Computed values

formula  case  functional  remark  diffusion activation energy of the defect (charge state +2, 100–400 °C) [eV]  lg(D$_0$ / cm² s⁻¹), charge state +2, Arrhenius fit over 100–400 °C
V_O defect in amorphous InGaZnO$_4$ generated with a cooling rate of 270 K/ps  sample #6, 168 atoms  HSE06 (relaxed in HSE06) + transition-state theory with r2SCAN prefactors  a learned potential made the glass; not checked against measurements  1.23  -1.2